Within WC, AuCu3-type ScIn3 (Pm-3m) (remark: doubtful) is found to have a mean Fermi velocity of 5.763 10⁵ m/s.
TiNbN2 (P4/mmm) was studied in DFT-LDA (remark: doubtful), where its mean Fermi velocity equals 7.804 10⁵ m/s.
In2NP (P-6m2) was studied in vdW-DF-cx, where its mean Fermi velocity equals 2.328 10⁵ m/s.
CoPdCuIn (F-43m) (on the lattice of CoNiCuIn) was studied in r2SCAN meta-GGA, where its mean Fermi velocity equals 6.052 10⁵ m/s and its largest spin moment on one atom equals 1.672 μB.
SiSn (P-3m1) was studied in GGA-PBEsol, where its mean Fermi velocity equals 4.823 10⁵ m/s, its shear modulus (Hill average) equals 19.19 GPa, its Young's modulus (Hill average) equals 51.63 GPa, its elastic constant C11 equals 71.46 GPa, its elastic constant C12 equals 46.02 GPa and its elastic constant C13 equals 38.71 GPa.
Within WC, MoSiC2 (P3m1) ((10-10) biaxial strain, ε = +3%) is found to have a mean Fermi velocity of 3.406 10⁵ m/s.
Within GGA-PBE, CoPd (Pm-3m) (in the CoFe lattice) (remark: doubtful) is found to have a mean Fermi velocity of 2.661 10⁵ m/s.
L12 Ni3Pt (Pm-3m) was studied in GGA-PBE (remark: doubtful), where its mean Fermi velocity equals 2.423 10⁵ m/s.
silver (Ag) (Fm-3m) was studied in GGA-PBE, where its mean Fermi velocity equals 13.90 10⁵ m/s, its shear modulus (Hill average) equals 27.87 GPa, its Young's modulus (Hill average) equals 75.88 GPa, its elastic constant C11 equals 111.3 GPa, its elastic constant C12 equals 81.26 GPa and its elastic constant C44 equals 42.07 GPa. When it is measured, the shear modulus is 30 GPa (fcc), the Young's modulus is 75.8 GPa (fcc, average), the C11 is 124 GPa (fcc, 298 K), the C12 is 89.7 GPa (fcc, single crystal, 298 K) and the C44 is 45.4 GPa (fcc, single crystal, 298 K, adiabatic).
Heusler FeCo2In (Fm-3m) (pressurized to 6 GPa) was studied in GGA-PBE, where its mean Fermi velocity equals 5.597 10⁵ m/s and its largest spin moment on one atom equals 2.792 μB.
Within RPBE, Ti2PtAu (P4/mmm) (in the Ti2PtCu lattice) (remark: doubtful) is found to have a mean Fermi velocity of 2.971 10⁵ m/s.
Within r2SCAN meta-GGA, GaInNSb (R3m) (remark: doubtful) is found to have a mean Fermi velocity of 9.247 10⁵ m/s.